We ran r²SCAN+U with the gap of HSE06, with independent particles on zircon-type scandium orthovanadate [I41/amd] (gap: HSE06, wavelength: 221, period: 90, width: 27, height: 134) and found that its film's refractive index n at 221 nm is 2.86 and its film's extinction coefficient k at 221 nm is 1.05.